Calculated properties

RbCuF3, (100) film, about 12 Å thick, with H for the outermost F by PBEsol (remark: doubtful) -> spin polarisation near the Fermi level 2.96 %, maximum site-projected spin moment 0.486 μ_B
Ga$_5$AlP$_6$ [Pmm2], neutral missing P atom (VP) (site 3 of 4), 24-atom cell by optB86b-vdW (remark: doubtful) -> calculated maximum gap around the Fermi energy 0.568 eV
YSc$_5$N$_6$ [P2/m] by LDA (remark: doubtful: it includes the strain energy of another functional's geometry) -> ΔE$_f$ -2.25 eV atom⁻¹
Ti$_5$CuSb$_3$ [P6$_3$/mcm], Pb on the Sb site (PbSb), 1 in 12 by r²SCAN+SOC (remark: doubtful: it includes the strain energy of another functional's geometry) -> substitutional energy 1.13 eV
HfTiZnGa (100) surface [I-4m2], 6.2 Å film by PBEsol -> calculated energy gap 0.00 eV
SrSn$_2$Se$_3$ [P-3m1], neutral Sr self-interstitial (Sr$_\text{i}$), 24-atom cell by r²SCAN -> max. displacement of host atoms 3.281 Å
Ga$_5$AlP$_5$As [P1], S on the P site (SP) (site 4 of 5), 1 in 10 by PBEsol -> calculated E$_{gap}$ (HOMO-LUMO) 0.000 eV
tetragonal Ni2TbGe2 [No. 139], (100) slab, 4.0 Å thick by PBEsol -> avg. NN distance r$_{NN}$ 2.376 Å, distance between the top and bottom atomic planes of the slab 2.652 Å, minimum distance between any two atoms 2.304 Å
ZrPd$_6$Ga [P4/mmm], neutral Pd-on-Ga antisite (PdGa), 32-atom cell by r²SCAN+D3(BJ)-ATM -> density of states N(E) averaged over approximately E$_F$ ± 0.4 eV 0.562 states/eV per atom
BaSn$_5$Te$_6$ [C2/m], neutral missing Sn atom (VSn) (site 1 of 3), 36-atom cell, from the pure elements by HSE06 (remark: doubtful: it includes the strain energy of another functional's geometry) -> energy of formation 1.34 eV
SrMgCu$_{10}$ [Pmmm], neutral Cu self-interstitial (Cu$_\text{i}$), 24-atom cell, from the pure elements by PBEsol (remark: doubtful: a reported test of magnetic order or of stability may not show what is said of it) -> energy of formation 0.15 eV
BaGeP$_2$ (110) surface [I-42d], 15.2 Å film by HSE06 -> avg. NN distance r$_{NN}$ 2.510 Å, distance between the top and bottom atomic planes of the slab 13.92 Å, minimum distance between any two atoms 2.168 Å